{"formula": "(2×2)-O/Ru(0001) (0.25 ML, hcp hollow)", "case": "C atom (bonded to H, O and C) of intact adsorbed MeCHO, 0.99 nm⁻² coverage", "xc": "r2SCAN ΔSCF on r2SCAN+rVV10 geometries", "remark": "not checked against measurements", "core-level C 1s binding-energy shift (relative to C bonded to H, O and C in gaseous MeCHO, after adding the adsorbate-free surface's work function) [eV]": -3.29, "initial-state part of the C 1s shift (relative to C bonded to H, O and C in gaseous MeCHO, after adding the adsorbate-free surface's work function) [eV]": 1.75, "final-state (screening) part of the C 1s shift (relative to C bonded to H, O and C in gaseous MeCHO, after adding the adsorbate-free surface's work function) [eV]": -5.04}